First-principles data

r2SCAN+rVV10 predicts that the Au(001)/P4mm-KNbO3(001)/Au(001) junction in short circuit (17 cation planes thick, ending in NbO2, fcc Au strained to fit the film, abrupt single-domain model) (remark: not checked against measurements; carriers spilled into the film in r2SCAN+rVV10, so barriers and fields reflect a pinned band edge, not the interface) has an out-of-plane polarization of the mid-film structure, evaluated at zero field of 20.7 μC/cm2. HSE06+rVV10 on r2SCAN+rVV10 geometries gives one V atom on free-standing monolayer 1T-SnS2 with two S vacancies, one in each face and as close as they can be (remark: the same calculation in r2SCAN+rVV10 missed its lab check; a lower state that displaces an atom of the sheet isn't counted) an E_sheet + E_free atom − E_sheet+atom at the most stable site of 4.97 eV and a ΔE_min (ref. adatom on pristine sheet) of -0.92 eV. r2SCAN+rVV10//rev-vdW-DF2 predicts that CO/Ir(111) (in-plane cell area 1.03 nm²) has an average chemisorption or physisorption energy per adsorbate at 13.6 per nm², negative if bound of -1.89 eV and an average chemisorption or physisorption energy per adsorbate at 15.5 per nm², negative if bound of -1.76 eV. transition-state theory on optB88-vdW//r2SCAN+rVV10 predicts that butanethiol adsorbed on W(110), with half a layer of O in threefold hollows (2×1) (1.13 nm² cell) (remark: not checked against measurements) has an Arrhenius E_a for molecular desorption at 250 °C of 1.23 eV, a base-10 logarithm of the rate constant for desorption of the intact molecule in s⁻¹ at 150 °C of 3.1, a base-10 logarithm of the rate constant for desorption of the intact molecule in s⁻¹ at 250 °C of 5.9, a base-10 logarithm of the rate constant for desorption of the intact molecule in s⁻¹ at 350 °C of 7.8 and a base-10 logarithm of the rate constant for desorption of the intact molecule in s⁻¹ at 450 °C of 9.2. r2SCAN+rVV10 predicts that the reaction Si-Si + HF → Si-F + H-Si of one molecule with one Si-Si bond in hydrogenated amorphous silicon-carbon alloy (a-SiC:H) with 42 at.% H (model composition Si40C44H60) (at a single typical bond 2.4 Å long, where the attacked atom has 1 Si–H, 1 Si–C and 2 Si–Si bonds and the leaving atom has 3 Si–C and 1 Si–Si, its back-bonds at 89°, 111° and 119° to the reacting bond) (remark: not checked against measurements; the glass is a bond-switching model) has an encounter complex energy relative to the infinitely separated molecule and glass of -0.50 eV. DD-PBE0 on HSE06 geometries predicts that the point defect V_In in cubic InP (space group F-43m, #216) (charge -2, spin 1/2, about C3v symmetry, nucleus: In with 4 P at 2.55 to 2.58 Å, 2.56 Å from the atom with the most spin, mean of 3 alike) has an atomic spin population (Voronoi partitioning) of 0.006 electrons. ωB97X-D3(BJ) gives the insertion channel of the gas-phase SiH2 + MoO2Cl2 reaction leading to MoO2(SiH2Cl)Cl a distance between the Mo and Cl atoms of the reacting bond in the first reactant of 2.24 Å, a Mayer's bond order for the reacting molybdenum-chlorine bond in the first-listed reactant of 1.00 and a Hirshfeld stockholder charge of the first reactant's molybdenum atom of 0.89 e. ωB97X-D3(BJ) gives the transition state of the gas-phase ligand exchange Cu(P(CH3)3)(acac) + AlH3 → CuH(P(CH3)3) + AlH2(acac) (singlet path, step 2 of 2; acac: acetylacetonate) an imaginary-mode wavenumber (magnitude) of 115 cm-1, a length of the additional Cu-Al bond between the two reactants of 2.37 Å, a Mayer bond order of the additional Cu–Al bond between the two reactants of 0.36, a length of the additional Cu-H bond between the two reactants of 1.76 Å, a Mayer bond order of the additional Cu–H bond between the two reactants of 0.35 and a net Hirshfeld charge on the first reactant moiety of 0.26 e.